transition-state theory on r2SCAN+rVV10 (no better than guessing on published processes) run on uncovered Cu(111) compared with OH/NH-terminated β-Si3N4(0001) (6.0 and 6.0 per nm² respectively), initial uptake of HfCl4 after the inhibitor bis(dimethylamino)dimethylsilane (100 Pa; a layer with a one-molecule gap in each cell wherever it stays), gas-phase precursor at a pressure of 10 Pa (remark: this method missed its lab check on sticking probabilities; first steps on ideal surfaces, not a film's selectivity; the limits are for a further step that takes 1 s or no time; the slab has a lower form; this approach missed its lab check on selectivity; uptake on hydroxylated Si3N4 is rough) finished: lower limit of the base-10 logarithm of the rate of uptake on Cu(111) relative to that on hydroxylated Si3N4 at 150 °C = -3.0, lower limit of the base-10 logarithm of the rate of uptake on Cu(111) relative to that on hydroxylated Si3N4 at 250 °C = -5.5, lower limit of the base-10 logarithm of the rate of uptake on Cu(111) relative to that on hydroxylated Si3N4 at 350 °C = -3.3, upper-bound estimate of the decadic logarithm of the uptake-rate ratio of Cu(111) to hydroxylated Si3N4 at 150 °C = 0.0, upper-bound estimate of the decadic logarithm of the uptake-rate ratio of Cu(111) to hydroxylated Si3N4 at 250 °C = 3.7, upper-bound estimate of the decadic logarithm of the uptake-rate ratio of Cu(111) to hydroxylated Si3N4 at 350 °C = 3.9